Simulation summary

According to r2SCAN+rVV10, scheelite-type strontium molybdate (under +4.5% shear between [001] and [110]) has a strain energy per atom of 3.429 meV atom⁻¹ and a shear component of the stress tensor of 1.690 GPa. According to PET-OMat-S (machine-learned potential), HfTi2V2N5 (R-3m) ([0001] axis strained uniaxially by +0.8%) has a strain energy per atom of 0.595 meV atom⁻¹ and a uniaxial tensile stress (negative in compression) of 2.450 GPa. According to EAM (force field), MoPb2 (P6_422) ([1-100] axis strained uniaxially by -1.5%) has a strain energy per atom of 1.575 meV atom⁻¹ and a uniaxial tensile stress (negative in compression) of -1.346 GPa. At the PET-OMat-S (machine-learned potential) level, Pb5STe4 (I4/mmm) ((001) in-plane biaxial strain of -1.5%) shows a strain energy per atom of 5.208 meV atom⁻¹ and a mean in-plane stress σ_∥ (positive = tensile) of -1.706 GPa.